Simulation summary

crystal, system, method, remark, U_eff (q = -1) [eV]
interstitial Si near the interface of Si4O5N2 on Si(001), "0.3 Å into the amorphous Si4O5N2 from interface 1, bonded to 1 N + 3 Si at charge +2, bonded to 1 O + 2 Si at charge -2", HISS, one site in one model; includes a wider rearrangement of the stack; the defect moves or rebonds away from this site; a charge may be bound only by the small cell; the same calculation in HSE06 missed its lab check, -1.13